Computed values

Q: What does r2SCAN molecular dynamics give for the recoil ejection of HfS from the surface of reconstruction of clean monoclinic HfO₂(001) in which S was then put in place of O at 11.4 per nm² (one trajectory at a recoil energy of 19.54 eV, collective outward-normal kick to HfS including bridging ligands, 2 Hf-O, 4 Hf-S and 2 S-Hf surface bonds, Hf 1.36 Å below the highest atom, 1.06 nm² cell, 0 K)?
A: The force pulling the HfS back (at 106.32 fs) is 3.52 eV/Å, the force pulling the HfS back (at 127.17 fs) is 3.85 eV/Å, the force pulling the HfS back (at 151.03 fs) is 2.54 eV/Å, the force pulling the HfS back (at 178.03 fs) is 2.01 eV/Å, the force pulling the HfS back (at 211.03 fs) is 1.64 eV/Å and the force pulling the HfS back (at 253.03 fs) is 0.61 eV/Å.